| Compound | Space group | Functional | Remark | Average electron speed at the Fermi level [10⁵ m/s] |
|---|---|---|---|---|
| BaSrPtZn | R3m | r2SCAN+D3(BJ)-ATM | doubtful | 3.244 |
| La2RuSe | R-3m, #166 | SOGGA | doubtful | 2.128 |